DFT results

| Crystal | Symmetry | Functional | Cell parameter a [Å] |
|---|---|---|---|
| Mn3Co4CdO12 | Im-3 | PBE+U | 7.344 |